Formula	Symmetry	Theory	Result
MoCrNi14	P4/mmm	r2SCAN	average QTAIM atomic volume of Mo 12.6 Å³; average QTAIM atomic volume of Cr 9.6 Å³; average QTAIM atomic volume of Ni 10.9 Å³
NbZn₅	Cmmm, #65	r2SCAN	average QTAIM atomic volume of Nb 15.8 Å³; average QTAIM atomic volume of Zn 14.4 Å³
C₁₀H₁₂N₄OS	P1̄, #2	r²SCAN+rVV10	average QTAIM atomic volume of C 9.3 Å³; average QTAIM atomic volume of H 5.5 Å³; average QTAIM atomic volume of O 13.7 Å³; average QTAIM atomic volume of N 13.0 Å³; average QTAIM atomic volume of S 29.7 Å³
SrCu₂OSe	Cmcm, #63	r2SCAN	average QTAIM atomic volume of Sr 17.1 Å³; average QTAIM atomic volume of Cu 13.0 Å³; average QTAIM atomic volume of O 14.2 Å³; average QTAIM atomic volume of Se 22.7 Å³